DFT-r2SCAN run on tantalum mononitride (space group Fm-3m) (remark: not checked against measurements) finished: area-normalised bulk conductance in the ballistic limit ([110] direction, 300 K) = 1.65 ×10¹⁵ S/m²
PBEsol + non-self-consistent spin-orbit coupling on rescaled r2SCAN geometries run on hafnium mononitride (space group Fm-3m) (remark: not checked against measurements) finished: area-normalised bulk conductance in the ballistic limit ([001] direction, 300 K) = 1.05 ×10¹⁵ S/m²